First-principles data

Task: estimate the DFT (r2SCAN) result for PtAuBi<sub>3</sub> (#11) (lattice parameters set to NiAuBi<sub>3</sub> values).
Answer: average distance from each atom to its closest neighbor 2.790 angstrom and mean distance between the platinum site and the 9 closest atoms 2.904 angstrom

Task: estimate the DFT (LDA) result for Ga<sub>2</sub>Al<sub>3</sub>Sb<sub>5</sub> (#44).
Answer: calculated smallest direct gap 0.903 eV

Task: estimate the HISS result for WMoIrAl (Pmmm) (remark: doubtful).
Answer: mean Fermi speed 5.317 10⁵ m/s

Q: What does evGW@r2SCAN give for potassium hexabromotellurate(IV) (#87) (lattice parameters set to Rb<sub>2</sub>TeBr<sub>6</sub> values)?
A: The calculated smallest direct gap is 4.594 eV.

Task: estimate the DFT (LDA) result for VPd2Cu (P4/mmm).
Answer: N(E) within ~0.2 eV of E<sub>F</sub> 0.853 states/eV per atom, mean Fermi speed 3.489 10⁵ m/s, arithmetic mean of the Voigt and Reuss shear moduli 86.88 GPa, aggregate Young's modulus Y (VRH) 230.1 GPa, C<sub>11</sub> 352.4 GPa and C<sub>12</sub> 127.3 GPa

Task: estimate the hybrid DFT (HSE06) result for Ba<sub>2</sub>CaSnSe<sub>3</sub>S (#6) (remark: doubtful: it includes the strain energy of another functional's geometry).
Answer: energy of mixing ΔE<sub>mix</sub> (reference states: Ba<sub>2</sub>CaSnSe<sub>4</sub> and Ba<sub>2</sub>CaSnS<sub>4</sub>, both in space group P2/m) 2.523 meV/atom

Q: What does DFT-PBEsol give for PdCu<sub>4</sub>Sn (#216)?
A: The N(E) within ~0.2 eV of E<sub>F</sub> is 0.484 states/eV per atom.

Q: What does optB88-vdW give for CsRbAl<sub>2</sub>S<sub>4</sub> (#5)?
A: The volume is 29 Å³/atom.